Formula & Symmetry & System & Theory & Result \\
\hline
ordered Cd$_{0.75}$Zn$_{0.25}$S$_{0.25}$Te$_{0.75}$ & R3m & (11$\bar{2}$0) plane strained biaxially by -3% & DFT (PBEsol) & strain energy per atom 13.12 meV per atom; mean biaxial stress (tension positive) -2.312 GPa \\
MgTiGa$_{2}$ & P4/mmm & lattice parameters set to MgZrGa$_{2}$ values & DFT (PBEsol) & electronic density of states near the Fermi level (within about 0.2 eV) 0.437 states/eV per atom; Fermi velocity averaged over the Fermi surface 4.852 10⁵ m/s; isotropically averaged Drude plasma energy 4.555 eV; ab-plane unscreened plasma frequency 4.401 eV; c-axis Drude plasma frequency 4.850 eV; direction-averaged ρλ 15.19 10⁻¹⁶ Ω m² \\
MnAu$_{5}$ & P$\bar{6}$2m & - & DFT (PBEsol) & elastic stiffness c13 121.3 GPa; elastic stiffness c33 226.1 GPa; elastic stiffness c44 31.31 GPa; maximum local spin moment 4.091 Bohr magnetons; polycrystalline Poisson's ratio ν (Hill average) 0.397; longitudinal wave speed c$_{L}$ in a polycrystal 3.436 km/s \\
Au$_{3}$AgBi$_{2}$ & I4/mmm & - & DFT (r2SCAN) & mass density 12.88 g/cm3; ⟨d$_{NN}$⟩ 2.794 Å; lattice parameter along the a axis 4.099 Å; c-axis lattice parameter 17.15 Å; average distance from the Ag site to its 6 nearest neighbors 2.867 Å \\